DFT results

monoclinic Ba2MgSi2O7, Si-on-Mg antisite defect (Si_Mg); r2SCAN with HSE06 band edges (remark: further charges may be stable); transition level ε(0/2-) measured from the VBM 6.23 eV; transition level ε(0/2-) measured down from the CBM 0.02 eV
rhombohedral LaAlO3 in R-3c, N on O's site next to a vacancy of Al; HSE06 (remark: the host may rearrange around N_O–v_Al(+4)); transition level ε(4+/2+) measured from the VBM 1.59 eV; transition level ε(4+/2+) measured down from the CBM 3.87 eV
LiNbO3-type MgTiO3 in R3c, rhombohedral, Ti monovacancy (V_Ti); HSE06 (remark: further charges may be stable); transition level ε(3+/2+) measured from the VBM 1.22 eV; transition level ε(3+/2+) measured down from the CBM 3.89 eV; transition level ε(2+/+) measured from the VBM 1.23 eV; transition level ε(2+/+) measured down from the CBM 3.88 eV
zinc-blende GaAs in F-43m, interstitial As; HSE06; transition level ε(2+/+) measured from the VBM 0.06 eV; transition level ε(2+/+) measured down from the CBM 1.29 eV; transition level ε(+/0) measured from the VBM 0.48 eV; transition level ε(+/0) measured down from the CBM 0.87 eV; transition level ε(0/-) measured from the VBM 0.99 eV; transition level ε(0/-) measured down from the CBM 0.36 eV
MgCdSe2 in R3m, rhombohedral, native Cd interstitial (Cd_i); r2SCAN+rVV10 with HSE06 band edges (remark: further charges may be stable); transition level ε(2+/+) measured from the VBM 2.17 eV; transition level ε(2+/+) measured down from the CBM 0.14 eV; transition level ε(+/0) measured from the VBM 2.25 eV; transition level ε(+/0) measured down from the CBM 0.06 eV
orthorhombic BiTaO4, native Bi interstitial (Bi_i); r2SCAN with HSE06 band edges (remark: further charges may be stable); transition level ε(5+/4+) measured from the VBM 0.89 eV
BaV8O21 in P-1, triclinic, Gd substituting for Ba (Gd_Ba); r2SCAN with HSE06 band edges (remark: further charges may be stable; 4f levels left out); transition level ε(+/0) measured from the VBM 2.37 eV
Ba2CaUO6 in C2/m, monoclinic, O monovacancy (V_O), Wyckoff position 8j (0.04, 0.26, 0.31); HSE06 (remark: further charges may be stable); transition level ε(2+/+) measured from the VBM 2.32 eV; transition level ε(2+/+) measured down from the CBM 1.79 eV; transition level ε(+/0) measured from the VBM 3.09 eV; transition level ε(+/0) measured down from the CBM 1.03 eV
Sr2CaO3 in P-3m1, trigonal, Ca monovacancy (V_Ca); HSE06 (remark: further charges may be stable); transition level ε(2+/+) measured from the VBM 0.57 eV; transition level ε(2+/+) measured down from the CBM 4.30 eV
barite (BaSO4), native O interstitial (O_i); r2SCAN with HSE06 band edges; transition level ε(2+/+) measured from the VBM 0.36 eV
SrTaF7 in P21/m, monoclinic, W substituting for Ta (W_Ta); r2SCAN with HSE06 band edges (remark: Its formation energy is below zero at every Fermi level, so either the crystal takes up this defect in bulk, or a competing phase that would limit it isn't listed); transition level ε(+/0) measured from the VBM 4.86 eV; transition level ε(+/0) measured down from the CBM 2.99 eV; transition level ε(0/-) measured from the VBM 6.33 eV; transition level ε(0/-) measured down from the CBM 1.52 eV
CuGa2AsTe2 in I-4m2, tetragonal, Ga-on-Cu antisite defect (Ga_Cu); HSE06 (remark: further charges may be stable); transition level ε(2+/0) measured from the VBM 0.67 eV; transition level ε(2+/0) measured down from the CBM 0.27 eV
AlN glass, Cu substituting for Al (Cu_Al), mean across sites; HSE06 (remark: this method failed its lab check in oxides; a learned potential made the glass); transition level ε(-/2-) measured from the VBM 2.40 eV; transition level ε(-/2-) measured down from the CBM 1.12 eV
ZnGaAlO4 in Imma, orthorhombic, Zn monovacancy (V_Zn); HSE06 (remark: further charges may be stable); transition level ε(4+/2+) measured from the VBM 0.54 eV; transition level ε(2+/-) measured from the VBM 1.27 eV; transition level ε(2+/-) measured down from the CBM 3.83 eV
TbSF in P4/nmm, tetragonal, Tb monovacancy (V_Tb); HSE06 (remark: 4f levels left out); transition level ε(-/3-) measured from the VBM 1.16 eV; transition level ε(-/3-) measured down from the CBM 1.01 eV
AlSiP in P3m1, interstitial H; HSE06; transition level ε(+/-) measured from the VBM 1.16 eV; transition level ε(+/-) measured down from the CBM 0.49 eV
MgTa2O6 in P42/mnm, tetragonal, W substituting for Ta (W_Ta); r2SCAN with HSE06 band edges; transition level ε(+/0) measured from the VBM 3.41 eV; transition level ε(+/0) measured down from the CBM 1.00 eV; transition level ε(0/-) measured from the VBM 3.85 eV; transition level ε(0/-) measured down from the CBM 0.55 eV; transition level ε(-/2-) measured from the VBM 3.98 eV; transition level ε(-/2-) measured down from the CBM 0.42 eV
tetragonal As2O5, N substituting for O (N_O), 8b site (0.02, 0.76, 0.67); r2SCAN with HSE06 band edges; transition level ε(0/-) measured from the VBM 2.33 eV; transition level ε(0/-) measured down from the CBM 1.35 eV
Ba4Sb6O19 in I23, cubic, Cl substituting for O (Cl_O), crystallographic site 2a located at 0, 0, 0; r2SCAN with HSE06 band edges (remark: further charges may be stable); transition level ε(+/0) measured from the VBM 2.73 eV
Ge3TeSe2 in P3m1, trigonal, F substituting for Te (F_Te); HSE06; transition level ε(+/-) measured from the VBM 0.49 eV; transition level ε(+/-) measured down from the CBM 0.21 eV
Pb(OH)I in Pnma, H vacancy; DD-RSH-CAM; transition level ε(+/-) measured from the VBM 0.97 eV; transition level ε(+/-) measured down from the CBM 3.26 eV
CdBeTe2 in I-42d, interstitial Te; r2SCAN+rVV10 with HSE06 band edges; transition level ε(0/2-) measured from the VBM 2.11 eV; transition level ε(0/2-) measured down from the CBM 0.62 eV
LiCa2C3H in P4/mbm, P on C's site, site 4g at 0.36 0.86 0; HSE06; transition level ε(+/-) measured from the VBM 0.78 eV; transition level ε(+/-) measured down from the CBM 1.21 eV
3C-SiC in F-43m, cubic, P substituting for Si (P_Si); HSE06 (remark: further charges may be stable); transition level ε(+/0) measured from the VBM 2.19 eV; vs experiment: SiC (6H, P63mc): defect level below the conduction band = 80 meV, or 0.08 eV (for P, donor, shallowest level)
TlDySe2 in R-3m, rhombohedral, Se monovacancy (V_Se); DD-RSH-CAM (remark: further charges may be stable; 4f levels left out); transition level ε(2+/+) measured from the VBM 0.75 eV; transition level ε(2+/+) measured down from the CBM 1.08 eV; transition level ε(+/0) measured from the VBM 0.97 eV; transition level ε(+/0) measured down from the CBM 0.87 eV
Lu2ZrO5 in Cmcm, orthorhombic, Nb substituting for Zr (Nb_Zr); r2SCAN with HSE06 band edges; transition level ε(+/0) measured from the VBM 4.22 eV; transition level ε(+/0) measured down from the CBM 1.58 eV; transition level ε(0/-) measured from the VBM 4.97 eV; transition level ε(0/-) measured down from the CBM 0.83 eV; transition level ε(-/2-) measured from the VBM 5.62 eV; transition level ε(-/2-) measured down from the CBM 0.18 eV
MgCdGe2As4 in I-4, tetragonal, O substituting for As (O_As); HSE06; transition level ε(+/0) measured from the VBM 0.45 eV; transition level ε(+/0) measured down from the CBM 0.66 eV; transition level ε(0/-) measured from the VBM 0.57 eV; transition level ε(0/-) measured down from the CBM 0.54 eV
InGaAlSb3 in Imm2, Ni on Ga's site; HSE06; transition level ε(-/2-) measured from the VBM 0.76 eV; transition level ε(-/2-) measured down from the CBM 0.19 eV
C in Fd-3m, As on C's site next to Ge on C's site; HSE06 (remark: As_C–Ge_C(-1) is lower with its parts further apart); transition level ε(0/-) measured from the VBM 5.10 eV; transition level ε(0/-) measured down from the CBM 0.20 eV
CuHg2GaS4 in I-4, tetragonal, Ga monovacancy (V_Ga); HSE06; transition level ε(3+/2+) measured from the VBM 0.13 eV; transition level ε(3+/2+) measured down from the CBM 0.85 eV
Ta2PdS6 in C2/m, monoclinic, W substituting for Ta (W_Ta); HSE06 (remark: further charges may be stable); transition level ε(+/0) measured from the VBM 0.18 eV; transition level ε(+/0) measured down from the CBM 0.13 eV
2H-MoTe2 in P63/mmc, interstitial Mo; r2SCAN+rVV10 with HSE06 band edges; transition level ε(+/0) measured from the VBM 0.71 eV; transition level ε(+/0) measured down from the CBM 0.48 eV; transition level ε(0/-) measured from the VBM 1.13 eV; transition level ε(0/-) measured down from the CBM 0.05 eV